Relaxed structures from a DFT study of interstitial O near the interface of orthorhombic Hf0.5Zr0.5O2(100) on amorphous Al2O3

They can include metastable forms and reference structures, such as a clean host or a free molecule. Learned potentials proposed many of the starting structures, and made any amorphous part.

A periodic cell (Al108Hf50O363Zr50, charge +2), relaxed in HSE06:
571
Lattice="11.3553 11.343 0 -11.2586 11.343 0 0 0 24.4208" pbc="T T T"
O -4.146 15.308 0.045
O -7.691 8.176 0.118
O 3.618 8.175 0.109
O -3.779 8.683 0.109
O 7.52 8.688 0.112
O -6.822 10.779 0.095
O 4.487 10.775 0.093
O -5.05 12.94 0.092
O 6.261 12.936 0.105
O 7.158 15.305 0.061
O 1.389 3.397 0.174
O -2.682 6.109 0.169
O 1.432 14.74 0.176
O -6.556 15.836 0.227
O 4.75 15.836 0.235
O -2.633 17.457 0.172
O -1.236 10.081 0.383
O 10.069 10.079 0.39
O -0.172 6.466 0.513
O -9.499 10.992 0.521
O 1.814 10.994 0.513
O -2.274 13.534 0.491
O 9.033 13.534 0.497
O -0.124 17.81 0.523
Zr -4.894 11.108 0.935
Zr 6.415 11.101 0.942
Zr 4.143 6.382 1.045
Zr -2.441 4.252 1.145
Zr -9.348 12.983 1.133
Zr 1.959 12.984 1.132
Zr -2.393 15.596 1.143
Zr 4.191 17.725 1.053
Zr -0.212 8.323 1.221
Zr -0.16 19.666 1.23
Hf 1.071 5.069 1.407
Hf 1.12 16.412 1.418
Hf -3.76 7.213 1.499
Hf -8.063 9.732 1.457
Hf 3.245 9.73 1.453
Hf -1.391 11.965 1.542
Hf 9.913 11.963 1.548
Hf -5.721 14.384 1.456
Hf 5.586 14.383 1.464
Hf -3.706 18.561 1.503
O -7.482 13.171 1.81
O 3.825 13.167 1.811
O -3.154 10.964 1.964
O 8.154 10.96 1.973
O -0.665 4.059 2.087
O 1.532 8.612 2.066
O -0.616 15.399 2.081
O 1.582 19.956 2.079
O -5.387 6.189 2.242
O 5.924 6.199 2.237
O -1.864 7.926 2.414
O -1.812 19.272 2.425
O 0.409 1.145 2.488
O 2.789 5.647 2.509
O -6.225 10.221 2.466
O 5.084 10.213 2.462
O 0.459 12.489 2.486
O 2.84 16.994 2.526
O -3.956 14.762 2.552
O 7.349 14.755 2.57
O -7.455 8.006 2.735
O 3.851 8.004 2.73
O -5.206 12.566 2.707
O 6.097 12.56 2.715
O 1.62 3.401 2.782
O -2.95 5.669 2.793
O 1.669 14.749 2.793
O -2.895 17.018 2.802
O -0.753 10.289 2.86
O -0.7 21.63 2.867
O 0.372 6.419 3.094
O 7.102 8.549 3.116
O -4.212 8.552 3.1
O -8.661 10.954 3.117
O 2.644 10.951 3.111
O 0.426 17.76 3.108
O -1.864 13.122 3.208
O 9.439 13.116 3.217
O -6.38 15.305 3.208
O 4.924 15.298 3.216
Zr -2.52 9.661 3.69
Zr 8.801 9.656 3.707
Zr -6.912 11.977 3.715
Zr 4.388 11.977 3.715
Zr -0.169 2.893 3.77
Zr 2.1 7.431 3.77
Zr -0.118 14.241 3.773
Zr -4.667 16.471 3.849
Zr 2.16 18.772 3.783
Zr -4.724 5.127 3.855
Hf 3.067 4.081 4.094
Hf -1.434 6.369 4.062
Hf 5.324 8.644 4.076
Hf -5.983 8.651 4.082
Hf -10.505 10.895 4.09
Hf 0.796 10.902 4.082
Hf -3.7 13.186 4.067
Hf 7.6 13.181 4.077
Hf 3.118 15.431 4.113
Hf -1.377 17.717 4.076
O 0.954 8.871 4.65
O -3.577 11.118 4.635
O 7.728 11.109 4.646
O -8.064 13.368 4.632
O 3.241 13.369 4.635
O -1.285 4.346 4.682
O -5.853 6.617 4.712
O 5.453 6.612 4.71
O -1.244 15.691 4.671
O 1.001 20.206 4.658
O 0.15 1.277 5.122
O 2.408 5.819 5.103
O -2.096 8.104 5.081
O -6.611 10.393 5.118
O 4.693 10.383 5.107
O 0.204 12.631 5.121
O 2.468 17.173 5.13
O -2.039 19.447 5.101
O -4.316 14.879 5.163
O 6.98 14.874 5.19
O 1.31 3.537 5.392
O -3.214 5.829 5.377
O -7.745 8.126 5.382
O 3.551 8.115 5.367
O -0.937 10.377 5.428
O 10.374 10.367 5.438
O -5.445 12.641 5.386
O 5.86 12.631 5.39
O 1.366 14.896 5.415
O -3.165 17.183 5.401
O -0.184 6.586 5.8
O -4.68 8.863 5.805
O 6.623 8.851 5.833
O -9.208 11.091 5.831
O 2.093 11.1 5.82
O -2.406 13.383 5.821
O 8.892 13.373 5.831
O -6.905 15.646 5.841
O -0.127 17.923 5.821
O 4.395 15.636 5.85
Zr -2.587 4.08 6.406
Zr 4.222 6.347 6.377
Zr -0.324 8.638 6.378
Zr -4.794 10.897 6.387
Zr 6.507 10.89 6.384
Zr -9.307 13.117 6.385
Zr 2.006 13.135 6.395
Zr -2.507 15.426 6.407
Zr 4.278 17.706 6.402
Zr -0.236 19.974 6.394
Hf 0.92 5.13 6.678
Hf -3.554 7.416 6.708
Hf -8.035 9.699 6.739
Hf 3.235 9.697 6.698
Hf -1.274 11.963 6.71
Hf 10.031 11.958 6.708
Hf -5.761 14.217 6.734
Hf 1.012 16.492 6.725
Hf -3.494 18.761 6.73
Hf 5.532 14.207 6.752
O -0.762 3.978 7.313
O -5.23 6.257 7.263
O 6.068 6.313 7.287
O 1.507 8.597 7.289
O 8.314 10.826 7.331
O -2.998 10.854 7.333
O 3.832 13.037 7.312
O -7.49 13.106 7.323
O -0.675 15.345 7.318
O 1.595 19.938 7.303
O 0.446 1.116 7.731
O 2.696 5.63 7.669
O 0.514 12.448 7.722
O -4.013 14.782 7.716
O 2.781 17.015 7.716
O -1.788 7.947 7.76
O -6.253 10.221 7.803
O 5.025 10.17 7.768
O 7.305 14.726 7.776
O -1.738 19.317 7.787
O 1.561 3.373 8.009
O -2.872 5.662 7.992
O 3.848 7.927 7.958
O -7.396 7.963 8
O -0.672 10.204 8.026
O -2.808 17.028 8.012
O -0.578 21.549 8.016
O -5.125 12.514 8.058
O 6.18 12.456 8.076
O 1.668 14.732 8.059
O 0.364 6.27 8.444
O -4.134 8.524 8.451
O -8.601 10.83 8.498
O 2.699 10.784 8.5
O -1.831 13.129 8.467
O 9.436 13.068 8.514
O -6.349 15.334 8.529
O 4.949 15.325 8.493
O 0.435 17.66 8.459
O 7.175 8.534 8.567
Zr -0.231 2.851 9.041
Zr -4.694 5.149 9.014
Zr 2.059 7.383 8.965
Zr 8.906 9.732 9.047
Zr -0.129 14.202 9.047
Zr -4.62 16.497 9.029
Zr 2.188 18.735 8.998
Zr -2.461 9.702 9.079
Zr -6.864 11.941 9.066
Zr 4.426 11.89 9.053
Hf 3.041 3.998 9.228
Hf 5.301 8.521 9.276
Hf -10.46 10.838 9.292
Hf 0.82 10.808 9.276
Hf -1.443 6.38 9.351
Hf -5.915 8.585 9.407
Hf 7.636 13.146 9.45
Hf -3.619 13.155 9.393
Hf 3.149 15.36 9.368
Hf -1.362 17.74 9.357
O -5.927 6.54 9.832
O 5.306 6.504 9.798
O 0.93 8.805 9.915
O -8.072 13.328 9.927
O 3.297 13.317 9.944
O 1.005 20.162 9.925
O -1.236 4.353 10.027
O -3.582 11.159 9.995
O -1.107 15.73 10.018
O 7.675 11.037 10.054
O 2.512 5.741 10.186
O -4.063 14.915 10.243
O 2.493 17.089 10.244
O 0.207 1.21 10.305
O 0.3 12.524 10.284
O -2.002 8.107 10.416
O 7.062 14.904 10.356
O -3.249 5.872 10.547
O 4.858 10.259 10.505
O -6.547 10.353 10.516
O -1.96 19.51 10.461
O 3.497 8.093 10.608
O -0.978 10.426 10.637
O 10.344 10.453 10.627
O -3.148 17.23 10.585
O 1.319 3.508 10.687
O -7.768 8.079 10.666
O 1.394 14.819 10.728
O -5.498 12.725 10.79
O 5.801 12.66 10.776
O -4.515 8.903 11.008
O -0.178 6.602 11.167
O 6.542 8.444 11.228
O -9.189 10.941 11.198
O 2.193 10.924 11.175
O -2.282 13.339 11.151
O 8.909 13.324 11.182
O 4.418 15.598 11.236
O -0.18 17.974 11.214
O -7.109 15.429 11.305
Zr -9.367 12.921 11.522
Zr 1.956 12.904 11.516
Zr 3.998 6.311 11.559
Zr -0.24 8.743 11.649
Zr -2.596 15.425 11.634
Zr 4.142 17.642 11.643
Zr -2.71 4.155 11.661
Zr -4.782 10.853 11.717
Zr -0.132 20.135 11.651
Zr 6.505 10.902 11.794
O -5.888 16.061 11.789
Hf 0.734 5.015 11.899
Hf 0.839 16.398 11.881
Hf -3.436 7.413 11.966
O 6.015 7.393 12.071
Hf 3.397 9.541 12.096
Hf -7.904 9.551 12.131
Hf -3.083 18.685 12.058
Hf -1.213 11.94 12.203
Hf 10.074 11.958 12.178
Hf 5.369 14.116 12.232
O -5.406 6.844 12.342
Hf -5.905 13.985 12.43
O -0.896 4.1 12.686
O 2.306 5.937 12.676
O 8.436 10.622 12.703
O -2.851 10.695 12.735
O -0.789 15.446 12.677
O 2.38 17.289 12.723
O 1.553 8.534 12.769
O -7.883 13.259 12.836
O 3.486 13.315 12.768
O 1.574 19.9 12.801
O 0.383 1.655 12.915
O 0.486 12.98 12.919
O -4.026 14.586 12.972
O 7.153 14.715 12.984
O -3.002 5.703 13.099
O -1.625 8.082 13.123
O -0.141 10.336 13.099
O -2.955 17.001 13.12
O -0.139 21.707 13.134
O -6.096 9.776 13.176
O 5.25 9.779 13.202
O -1.47 19.415 13.189
O 3.892 7.628 13.329
O -5.193 12.213 13.277
O 6.174 12.253 13.254
O -7.49 7.7 13.438
O -3.915 8.259 13.825
O -1.876 1.939 13.926
O 1.353 3.884 13.885
Al -5.676 7.803 13.897
Al 5.674 7.949 13.887
O 7.473 8.237 13.86
O -8.423 10.441 13.922
O 2.91 10.418 13.9
O 1.438 15.22 13.918
Al -0.345 2.963 13.972
Al 2.12 7.144 14.027
O -1.74 13.264 13.96
Al -0.234 14.309 13.965
Al -2.632 9.502 14.093
Al 8.721 9.523 14.127
O 4.469 15.139 14.14
Al 2.167 18.5 14.068
Al 2.847 2.884 14.23
Al 1.229 9.905 14.201
Al 2.948 14.235 14.196
O -6.845 15.059 14.213
Al 1.261 21.273 14.223
Al -3.229 14.047 14.413
Al 7.984 14.068 14.381
O 0.315 6.379 14.465
O 0.388 17.71 14.506
O 5.92 6.12 14.571
Al -1.127 7.356 14.739
Al -3.616 5.736 14.759
O -5.368 6.079 14.795
Al -3.568 17.104 14.783
Al -1.006 18.723 14.828
Al -4.839 11.658 14.902
Al 6.461 11.685 14.898
Al -7.088 9.947 15.036
Al 4.484 5.199 15.137
Al 4.196 9.979 15.071
Al 4.534 16.515 15.211
O 2.77 5.819 15.283
O 1.654 8.418 15.268
O -3.523 10.526 15.29
O 7.786 10.552 15.285
O 1.625 19.774 15.303
O -3.184 4.137 15.428
Al 0.969 4.964 15.398
O -1.247 9.055 15.386
O -3.145 15.495 15.436
Al 1.04 16.299 15.423
O 2.823 17.16 15.353
O -1.207 20.421 15.44
O -6.025 8.528 15.498
O 5.258 8.54 15.503
O -4.207 13.143 15.506
O 7.057 13.17 15.522
O 2.379 13.424 15.543
O -0.491 3.863 15.601
O 0.796 10.963 15.637
O -9.028 13.521 15.612
O -0.431 15.207 15.605
O -2.385 6.613 15.732
O -10.526 10.992 15.655
O -2.309 17.957 15.744
O -6.246 11.329 15.832
O 5.061 11.34 15.835
O -8.064 9.93 16.547
Al 1.702 12.242 16.529
Al -0.289 9.971 16.588
O 3.229 9.96 16.569
Al -9.643 12.272 16.556
Al -0.23 21.339 16.626
Al -1.92 3.967 16.687
Al -1.862 15.33 16.684
O 4.476 4.949 16.898
Al -5.184 8.146 17.013
Al 6.117 8.158 17.02
Al 2.216 8.636 16.954
Al -3.094 10.294 16.988
Al 8.212 10.303 16.988
O 4.498 16.232 16.962
Al 2.26 19.981 16.968
O 1.196 5.255 17.206
Al -3.917 13.335 17.209
Al 7.386 13.343 17.219
O 1.233 16.576 17.237
O -2.223 2.317 17.329
O -3.445 8.621 17.343
O 7.85 8.627 17.341
O -2.17 13.672 17.306
O -4.593 17.79 17.339
O -4.655 6.456 17.433
O -1.491 10.896 17.445
Al 2.949 5.669 17.482
O 9.805 10.895 17.466
Al -6.979 11.005 17.515
Al 4.335 11.025 17.533
Al 2.984 17.006 17.502
Al -2.745 6.879 17.682
Al -2.689 18.229 17.684
O 0.431 1.354 17.809
O 3.12 7.389 17.758
O 0.719 9.161 17.797
O -3.959 11.639 17.759
O 7.332 11.64 17.756
O 0.508 12.71 17.765
O 3.146 18.726 17.782
O 0.775 20.523 17.831
O -5.954 9.424 17.938
O 5.351 9.439 17.936
O -8.482 11.99 17.867
O 2.842 12.012 17.873
O -4.827 14.567 17.879
O 6.493 14.57 17.92
Al -5.309 16.207 17.888
Al 5.989 16.206 17.926
O -2.305 5.081 17.993
O -2.264 16.429 17.997
Al -1.156 12.524 18.246
O -0.969 7.155 18.261
Al 10.12 12.509 18.308
O -0.916 18.501 18.259
Al 0.231 5.864 18.585
Al 0.278 17.203 18.607
O -6.204 11.647 19.015
O 5.106 11.649 19.037
Al -9.626 12.434 19.202
Al 1.681 12.437 19.189
O 3.129 5.347 19.289
Al 0.049 8.34 19.307
O 3.159 16.693 19.317
Al 0.097 19.686 19.321
O 1.237 7.012 19.468
Al -4.374 11.457 19.471
Al 6.939 11.471 19.474
O 1.27 18.352 19.498
Al -6.304 9.225 19.624
Al 5.013 9.239 19.627
O -3.32 6.809 19.726
O -5.388 16.296 19.652
O 5.898 16.291 19.689
O -3.279 18.158 19.705
O -1.106 2.153 19.82
O 1.679 2.853 19.756
O -0.439 4.757 19.776
Al 3.071 7.255 19.76
O 5.011 7.492 19.85
O 3.234 9.21 19.846
O -1.061 13.463 19.791
O 1.72 14.192 19.757
O -0.405 16.085 19.78
Al 3.111 18.592 19.778
O -6.31 7.487 19.879
O -8.082 9.206 19.852
Al -2.255 5.15 19.962
O -10.778 11.19 20.012
O 0.524 11.179 19.981
O -2.477 11.529 20
O 8.867 11.556 19.957
Al -2.215 16.485 19.959
O -1.472 8.904 20.143
O -1.43 20.253 20.142
Al 3.056 3.888 20.246
O -3.193 3.724 20.326
Al 6.312 6.464 20.346
O -6.807 14.185 20.33
O 4.494 14.18 20.346
O -3.141 15.05 20.312
Al 3.099 15.228 20.259
Al 0.096 3.232 20.433
Al -4.995 6.464 20.355
O -4.891 10.028 20.366
O 6.436 10.036 20.368
O -4.449 12.982 20.362
O 6.875 12.982 20.381
Al 0.13 14.554 20.425
O -8.5 11.892 20.526
O 2.794 11.891 20.524
Al -6.823 12.43 20.454
Al 4.468 12.43 20.468
Al -4.986 14.732 20.467
Al 6.32 14.73 20.482
Al -2.662 13.327 20.641
Al -1.063 10.593 20.663
Al 10.252 10.594 20.673
Al 8.653 13.354 20.654
Al -9.25 10.242 20.761
Al 2.054 10.239 20.752
O 0.829 8.935 20.973
O 0.868 20.287 20.985
Al -2.353 19.048 21.147
Al -2.399 7.701 21.15
O -1.98 6 21.572
O -1.944 17.345 21.563
O 3.048 7.173 21.797
O 3.083 18.519 21.815
O 2.513 4.303 21.936
O 2.552 15.642 21.947
O -3.564 8.714 22.042
O 7.742 8.711 22.044
O -6.261 11.649 21.973
O 5.037 11.645 21.977
O 0.219 2.78 22.139
O -4.884 6.261 22.091
Al -4.994 10.303 22.117
Al 6.309 10.309 22.12
O 0.255 14.111 22.132
O -4.843 17.606 22.079
O -5.034 14.877 22.28
O 6.277 14.869 22.296
O 0.47 6.365 22.446
Al 0.266 8.121 22.414
O -8.524 10.097 22.429
O 2.78 10.094 22.422
O -1.022 10.566 22.414
O 10.269 10.568 22.422
O -2.531 13.413 22.41
O 8.784 13.415 22.42
Al 0.317 19.458 22.422
O 5.295 8.895 22.55
O 0.512 17.701 22.454
Al 2.129 5.912 22.641
O -6.01 8.896 22.563
Al 2.172 17.25 22.654
Al -7.712 8.554 22.81
Al 3.594 8.553 22.801
Al 1.797 2.99 22.925
O -1.443 7.99 22.908
Al 1.83 14.328 22.926
O -1.395 19.33 22.906
Al -4.714 7.785 23.118
Al 6.589 7.785 23.114
Al -7.623 11.487 23.112
Al 3.674 11.482 23.118
Al -1.247 6.008 23.298
Al -1.203 17.351 23.296
Al -1.119 2.479 23.43
Al -2.467 9.581 23.41
Al 8.838 9.582 23.412
O -3.887 10.869 23.4
O 7.419 10.87 23.399
O 2.773 12.949 23.4
O -8.528 12.95 23.402
Al -3.981 13.849 23.384
Al -1.081 13.819 23.426
Al 7.334 13.844 23.4
Al -5.204 16.331 23.407
Al 6.105 16.329 23.415
O -1.267 4.233 23.792
O 0.805 8.946 23.837
Al 0.234 10.682 23.82
O -1.226 15.576 23.783
O 0.851 20.289 23.843
Al 0.28 22.024 23.826
O -0.172 1.096 24.236
O -0.124 12.439 24.233
O -5.385 6.689 24.344
O 5.923 6.685 24.335
O 2.424 5.831 24.369
O 2.47 17.173 24.381
